Computed values

(110) TaN surface (space group I4_1md, #109), slab thickness = 5.1 Å by r²SCAN => surface formation energy 3.18 J m-2
(001) Sc3Ag2Ga4 surface (space group C2/m, #12), slab thickness = 14.5 Å by HSE06 (remark: doubtful: it includes the strain energy of another functional's geometry) => surface formation energy 1.13 J m-2
(001) Ca2Pd2Au3 surface (space group C2/m, #12), slab thickness = 12.8 Å by HISS (remark: doubtful: it includes the strain energy of another functional's geometry) => surface formation energy 1.03 J m-2
(001) ScVO3 surface (space group Pnma, #62), slab thickness = 10.0 Å by PBEsol => surface formation energy 1.62 J m-2
(001) UPt surface (space group Cmcm, #63), slab thickness = 4.0 Å by LDA => surface formation energy 1.87 J m-2
(10-11) YScO3 surface (space group R-3, #148), slab thickness = 4.5 Å by r²SCAN+D3(BJ)-ATM => surface formation energy 1.65 J m-2
(100) Ru2CoAl3 surface (space group P4/nmm, #129), slab thickness = 10.4 Å by HSE06 (remark: doubtful: it includes the strain energy of another functional's geometry) => surface formation energy 2.57 J m-2
(110) Sr4O3F2 surface (space group C2/m, #12), slab thickness = 10.2 Å by PBEsol+D3 => surface formation energy 1.43 J m-2
(010) Ag2GeTe3 surface (space group Imm2, #44), slab thickness = 13.1 Å by SevenNet-0 (machine-learned potential) => surface formation energy 0.11 J m-2
(100) LaPdAuGe2 surface (space group P4/nmm, #129), slab thickness = 6.6 Å by HSE06 (remark: doubtful: it includes the strain energy of another functional's geometry) => surface formation energy 1.17 J m-2
(110) YPtPdIn surface (space group F-43m, #216), slab thickness = 4.7 Å by TM (remark: doubtful: it includes the strain energy of another functional's geometry) => surface formation energy 1.26 J m-2
(110) LiZrPtGa surface (space group F-43m, #216), slab thickness = 8.9 Å by BEEF-vdW (remark: doubtful: it includes the strain energy of another functional's geometry) => surface formation energy 1.62 J m-2
(110) NiCu3 surface (space group P4/mmm, #123), slab thickness = 5.3 Å by HISS (remark: doubtful: it includes the strain energy of another functional's geometry) => surface formation energy 1.67 J m-2
(010) Cr3C surface (space group Pnma, #62), slab thickness = 6.6 Å by PET-OMat-S (machine-learned potential) => surface formation energy 3.21 J m-2
(100) LaNiSiN surface (space group P4/nmm, #129), slab thickness = 5.7 Å by LDA (remark: doubtful: it includes the strain energy of another functional's geometry) => surface formation energy 1.82 J m-2
(100) TiNbMoCo surface (space group Imm2, #44), slab thickness = 9.6 Å by r²SCAN (remark: doubtful: it includes the strain energy of another functional's geometry) => surface formation energy 2.63 J m-2